Simulation summary

We ran HSE12+SOC on Au₂CaSi₂(100) [#139] (6.5 Å film) (remark: doubtful) and found that its work function is 4.19 eV.
We ran r²SCAN on the (10-11) surface of CoNi [R-3m] (8.5 Å film) and found that its work function is 4.67 eV.
We ran r²SCAN+SOC on Al₈Ru(101) [#139] (14.2 Å film) and found that its work function is 4.26 eV.
We ran LDA on a sheet of TaNbAgS4 [P3m1] (1 layer) (remark: doubtful) and found that its work function is 6.01 eV.
When a (100) film of NiRuMo₂ (about 8 Å thick ({110} on the underlying tetragonal axes)) is calculated with BEEF-vdW, the work function is 4.62 eV.
We ran GGA-PBEsol on a (100) film of YScGa (about 8 Å thick (on the ordered crystal's own axes), with In for the outermost Ga) and found that its work function is 4.08 eV.
We ran GGA-PBEsol on Zn₂Cu₄Y₃(110) [#12] (3.9 Å film) and found that its work function is 3.06 eV.
We ran GGA-PBEsol on a (0001) film of NiCo₂Ta (about 12 Å thick (on the ordered crystal's own axes)) and found that its work function is 5.07 eV.
We ran mTASK on NiBa₂Ge(112̄0) [#160] (8.5 Å film) and found that its work function is 1.39 eV.
When the (010) surface of V2CuGa [P21/m] (7.8 Å film) is calculated with LDA, the work function is 4.28 eV.
We ran HSE on Pt₇Hf(100) [#139] (9.9 Å film) and found that its work function is 5.09 eV.
When Cu₅Rh(110) [#123] (7.3 Å film) is calculated with vdW-DF3-opt1, the work function is 5.03 eV.
When the (110) surface of ScPdAg [I4mm] (9.7 Å film) is calculated with mBEEF, the work function is 3.84 eV.
When Zn₅Au₂Co(100) [#139] (9.8 Å film) is calculated with r²SCAN, the work function is 4.58 eV.
When AuYSi(112̄0) [#187] (4.3 Å film) is calculated with MS1, the work function is 3.83 eV.
When Ti₄TaC₅(001) [#87] (4.3 Å film) is calculated with GGA-PBEsol, the work function is 3.77 eV.
We ran r²SCAN on the (11-20) surface of NiSiP2 [P3m1] (5.2 Å film) and found that its work function is 4.99 eV.
When AlCo₃Hf₂(101̄0) [#194] (13.0 Å film) is calculated with SG4, the work function is 3.82 eV.
We ran HSE on AuPd₂Hf(110) [#123] (12.1 Å film) and found that its work function is 4.56 eV.
When B2 PtSc(110) [#221] (11.5 Å film) is calculated with HSE, the work function is 3.60 eV.
We ran HSE on Rh₃MnSc₂(100) [#65] (6.5 Å film) and found that its work function is 4.10 eV.
When InTa₃(110) [#123] (7.2 Å film) is calculated with r²SCAN, the work function is 4.72 eV.
We ran PBEsol+SOC on the (11-20) surface of CsPrS2 [R-3m] (8.4 Å film) and found that its work function is 2.79 eV.
We ran r²SCAN+rVV10 on Al₄Ni₂HfY(010) [#38] (6.1 Å film) and found that its work function is 4.25 eV.
When InNiRhMg(110) [#216] (6.6 Å film) is calculated with GGA-PBEsol, the work function is 4.35 eV.
We ran r²SCAN+SOC on the (11-20) surface of Ti4AuZnC2 [P-6m2] (6.1 Å film) and found that its work function is 3.31 eV.
We ran GGA-PBEsol on a (101) film of Ru₂WTa₃ (about 9 Å thick ({310} on the underlying cubic axes), with Cu for the outermost Ru) and found that its work function is 4.61 eV.
We ran r²SCAN on the (101) surface of CaCu4Zn4 [I4/m] (7.6 Å film) and found that its work function is 4.04 eV.
We ran r²SCAN on Y₆CSe₅(010) [#12] (5.9 Å film) and found that its work function is 2.76 eV.
When the (101) surface of Nb5AlSn2 [I4/mcm] (11.6 Å film) is calculated with r²SCAN, the work function is 4.09 eV.
When ScYSi(100) [#139] (4.2 Å film) is calculated with r²SCAN, the work function is 3.10 eV.
When the (11-20) surface of CoPt2Ni4 [R3m] (6.5 Å film) is calculated with GGA-PBEsol, the work function is 4.86 eV.